With DFT (r2SCAN), we obtain for Al on C's site in C in Fd-3m (net spin 1 μB at charge 0 and 0 μB at charge -1) a ΔQ (0/-1) of 0.23 amu^½ Å and a largest shift in atomic position between the relaxed 0 and -1 charge states of 0.02 Å. Calculations on an O atom (bonded to 1 In and 2 Ga; 2.74 Å from the defect) at an O vacancy holding two H (charge +2; as one H on metal and a hydroxyl; the missing O was bonded to 1 In, 2 Ga and 1 Zn; nearest metals Zn at 1.8 Å, In at 2.0 Å, Ga at 2.4 Å, Ga at 2.8 Å and Ga at 3.2 Å) in amorphous multicomponent oxide with In, Ga and Zn cations in a mole ratio of 1:2:1 with DFT (r2SCAN) (remark: not checked against measurements; a learned potential made the glass; includes a lasting rearrangement of the glass; without the cell's charged background, about 0.2 eV higher per unit of positive charge; with the core hole its sign may differ) yield an initial-state contribution to the O 1s binding energy shift from the average over O atoms in the defect-free film of 0.18 eV and an O 1s binding energy shift in the initial-state approximation, relative to the same atom without the defect of 0.30 eV. With HSE06 on r2SCAN geometries, we obtain for an O atom (bonded to 1 Ga and 3 Zn at 1.91 to 2.00 Å) in amorphous multicomponent oxide with In, Ga and Zn cations in a mole ratio of 1:1:4 (melt-quench model no. 1, without defects) (remark: such values missed their lab check; a learned potential made the glass) an oxygen-17 quadrupolar coupling C_Q of 2.07 MHz. Calculations on the gas-phase dissociative electron attachment e⁻ + Ru(CO)2(CNMe) → Ru(CO)(CNMe)⁻ + CO (CNMe: methyl isocyanide) with ωB97M-V//ωB97X-D3(BJ) (remark: not checked against measurements) yield a 0 K thermochemical threshold energy of 1.02 eV. Calculations on the aqueous cleavage of the Si-N bond of Si(NH2)2F-NHSiH3 (a cluster model of silicon nitride) by water (helped by acetic acid) (associative attack at 1 molar etchant, with 3 more water molecules included explicitly) with ωB97M-V/C-PCM//B3LYP-D4 (remark: this method missed its lab check; probably overstates the barrier, as another protonated group would leave first; ωB97M-V's Si-N barriers are far below those from measured etch rates) yield an effective activation Gibbs energy at 25 °C (maximum rise above the lowest preceding minimum, reactants and off-path minima included) of 42.3 kJ mol⁻¹ and a log10(k_Eyring/s⁻¹) per bond at 25 °C with 1 mol/L etchant of 5.4. Calculations on the surface reaction NH3(ads) + O(ads) → NH2(ads) + OH(ads) on Ir(111) with rev-vdW-DF2 yield a TS N···H distance (bond cleavage) of 1.41 Å, a length of the forming H-O bond in the transition state of 1.12 Å, an absolute value of the transition-state imaginary frequency, frozen slab of 468 cm-1, a transition-state net Bader charge of the adsorbate of -0.57 e and a zero-point energy correction to the forward activation energy of -0.14 eV. With PBEsol on r2SCAN+rVV10 geometries, we obtain for Ruddlesden-Popper Sr4Ti3O10 ((001) film clamped to the lattice of SrVO3, space group Cmce, the ideal Ruddlesden-Popper cell's axes a ≤ b) (remark: not checked against measurements) a ⟨Z*aa⟩ of Sr of 2.46 e, an average Born effective charge of Sr along the b axis of 2.46 e, a mean Born effective charge Z*cc of Sr of 2.67 e, a ⟨Z*aa⟩ of Ti of 7.31 e, an average Born effective charge of Ti along the b axis of 7.31 e and a mean Born effective charge Z*cc of Ti of 5.93 e. With PBE0-D3(BJ)//ωB97X-D3(BJ), we obtain for gaseous RuCpMe⁻ (doublet, anion of: (cyclopentadienyl)(methyl)ruthenium) (remark: a ground state's spin is unsure) an Eel(quartet) − Eel(doublet) of 0.09 eV.